Computed values

PBEsol on HSE06 geometries gives interstitial H (charge +1; 1.0 Å into the amorphous In2O3 from the interface; nearest its centre are H at 0.0 Å, O at 1.0 Å and O at 1.6 Å) in a stack of amorphous In₂O₃ capped with amorphous HfO₂ (remark: atoms' shifts narrowly missed their lab check; one small model of the interface) an initial-state O 1s binding-energy shift caused by the defect (one atom 1.0 Å from the defect's centre) of 0.99 eV, an initial-state O 1s binding-energy shift caused by the defect (one atom 1.6 Å from the defect's centre) of 0.17 eV, an initial-state In 3d binding-energy shift caused by the defect (one atom 2.3 Å from the defect's centre) of 0.30 eV, an initial-state In 3d binding-energy shift caused by the defect (one atom 2.5 Å from the defect's centre) of 0.26 eV, an initial-state O 1s binding-energy shift caused by the defect (one atom 2.6 Å from the defect's centre) of 0.07 eV and an initial-state Hf 4f binding-energy shift caused by the defect (one atom 2.7 Å from the defect's centre) of 0.15 eV.
r2SCAN ΔSCF on r2SCAN+rVV10 geometries predicts that a Mo atom (bonded to 6 F, and to O of the surface) of intact adsorbed MoF6 on hydroxyl-covered wurtzite-type ZnO(0001) bearing 5.6 bridge-bonded OH groups per square nanometer (coverage 0.92 per nm²) (remark: its lab check passed, but had no case like this; the slab has an unscreened polarization field; partly dissociated, with a bond stretched by over 18%; the slab's own field lowers the top's lines by roughly 0.2 eV against the substrate's; its calibration, in a metal, may not carry over; a bond of the surface opens; less sure, as electrons probably drifted into a level that the hole pulls down; functionals disagree widely; less sure for a transition metal in a compound) has a core-level Mo 3d5/2 binding energy (from the vacuum level of the adsorbate-free surface, calibrated to one measured line) of 236.85 eV.
DD-RSH-CAM gives Rh_Li in ferroelectric lithium niobate [R3c] (remark: this charge state isn't settled) a distance from the Rh atom to its nearest neighbour, O (charge +6) of 1.90 Å, a displacement of the Rh atom from the lattice site (charge +6) of 0.29 Å, a distance from the Rh atom to its nearest neighbour, O (charge +3) of 1.93 Å, a displacement of the Rh atom from the lattice site (charge +3) of 0.25 Å, a distance from the Rh atom to its nearest neighbour, O (charge +2) of 1.99 Å and a displacement of the Rh atom from the lattice site (charge +2) of 0.28 Å.
r2SCAN+rVV10 gives the reaction Ni(C2H5)* + F* + Zn(C2H5)2(g) → Ni(C2H5)2* + ZnF(C2H5)(g) at a top Ni atom (originally bonded to 5 F) on NiF2(110) (1.20 nm² cell) (remark: not checked against measurements; electrons also move or pair) a reaction energy of the ligand's uptake of 1.15 eV.
optB86b-vdW predicts that a bilayer of boron phosphide on WSSe (S-W-Se from the bottom) in AbA Cb stacking (sites lettered from the bottom, anions in capitals, strained to a common lattice) (remark: not checked against measurements) has a valence band maximum relative to the vacuum above of -4.976 eV and a conduction band minimum relative to the vacuum above of -4.409 eV.
harmonic transition-state theory on rev-vdW-DF2 predicts that the reaction Mo(C6H6)* → Mo(cyclo[CCHCHCHCHCH])* + H* on Si-terminated Mo3Si(110) precovered with 17.7 Si per nm² (1.35 nm² cell) (remark: this method missed its lab check on clean surfaces' barriers; the surface itself rearranges; the layer rearranges into a lower form than its reference; the barrier may be far too high, as the path may not begin at the reactant's lowest pose; the search may have missed a lower arrangement of the layer; the barrier may be too low, as DFT didn't follow the whole path) has a log10 of the backward rate constant in s⁻¹ (300 °C, per site at unit coverages) of -0.1.
rev-vdW-DF2 predicts that the reaction Ni(s) + Zn(C2H5)2(g) → NiZn(s) + 3/2 C(s) + 5/2 CH4(g) (remark: this method missed its lab check, putting depositions too far uphill) has an electronic reaction energy of -2.79 eV, a reaction free energy with each gas at 1 bar (200 °C) of -3.54 eV, a reaction free energy with each gas at 1 bar (300 °C) of -3.67 eV and a reaction free energy with each gas at 1 bar (400 °C) of -3.81 eV.
rev-vdW-DF2 predicts that the elementary step *CH₃CH₂CH₂ → *CH₃CHCH₂ + *H on tetragonal-phase MoSi₂(110) with mixed Mo/Si termination (remark: not checked against measurements) has a reaction energy (each species adsorbed separately) of -0.05 eV.